First-principles data

Calculations on the reaction La-O + CH3OH → La-OCH3 + H-O of one molecule with one La-O bond in LaAlO3 with an amorphous structure (at one 2.33 Å bond picked as typical, with the attacked La bonded to 7 O, and the leaving O to 1 Al and 2 La at angles of 98° and 131° to the bond, in the product) with r²SCAN+rVV10 (remark: a learned potential made the glass; other bonds change too; the attacked bond doesn't fully break) yield a Bader charge on the attacked La atom of 2.18 e, a QTAIM charge of the leaving O atom of -1.43 e, a net Bader charge on the reacting molecule's O of -1.39 e and an atoms-in-molecules (AIM) net charge of the transferred hydrogen of 0.60 e.
With r²SCAN+rVV10, we obtain for the reaction La-O + CH3OH → La-OCH3 + H-O of one molecule with one La-O bond in La2O3 with an amorphous structure (at one 2.36 Å bond picked for a low transition state, with the attacked La bonded to 6 O, and the leaving O to 4 La at angles of 98°, 102° and 103° to the bond, before the molecule comes) (remark: a learned potential made the glass) a Bader charge on the attacked La atom of 2.07 e and a QTAIM charge of the leaving O atom of -1.38 e.